chlorine substituted for nickel at the (111) twin boundary in MnP-structured NiSi, X_Ni substitutional at the GB, distance to GB plane 1.1 Å, one X atom per 1.14 nm²
functional: r2SCAN meta-GGA
remark: not checked against measurements
solute binding energy relative to a substitutional site in bulk NiSi, negative if bound: -1.75 eV

gas-phase dissociation MoCl5(NHMe2) → MoCl4(NHMe2) + Cl
functional: B2GP-PLYP-D3(BJ)//ωB97X-D3(BJ)
remark: not checked against measurements
ΔE_diss(0 K): 1.97 eV

zb-GaN supercell with Zn substituted at 12.5% of the cation positions and 4.17% of the N positions emptied to compensate, stress-free, Ga42Zn6N46 SQS supercell, one configuration
functional: HSE06 on r2SCAN+rVV10 geometries
remark: not checked against measurements
ΔE_v relative to wurtzite (anion alignment): -0.04 eV
conduction band minimum relative to that of the wurtzite phase, anion-aligned: 0.00 eV

reaction [Ru(NH3)2(H2O)4]²⁺ + NH3 ⇌ [Ru(NH3)3(H2O)3]²⁺ + H2O in aqueous solution
functional: ωB97M-V/SMD//B3LYP-D4 with no outer waters
remark: this method missed its lab check; the method's mean absolute error on like measurements is 8.1 log units
base-10 logarithm of the binding constant K at 25 °C: 8.4
standard reaction free energy ΔG° at 25 °C: -47.9 kJ mol⁻¹